First-principles data

r2SCAN gives Ge substituting for Cu at the (211) twin boundary in θ-CuAl2 (substituting on the most open Cu site, one solute atom per 0.74 nm²) (remark: not checked against measurements) a segregation energy from a substitutional site in bulk CuAl2 (negative if bound) of 0.09 eV. HSE06 on r²SCAN geometries gives an In atom (bonded to 5 O; 3.08 Å from the defect) at an O vacancy holding one H (charge -1; as H on metal; the missing O was bonded to 3 In; nearest metals In at 1.8 Å, In at 2.1 Å, In at 2.4 Å, In at 3.4 Å and In at 3.6 Å) in a-InZnO (In:Zn = 5:1) (remark: such values missed their lab check, which had only other elements; a learned potential made the glass; it may ionize in a larger cell; metals trap two of the electrons, and in HSE06 such forms are almost never as stable as charge +1) a quadrupole coupling C_Q of ¹¹⁵In of -166 MHz.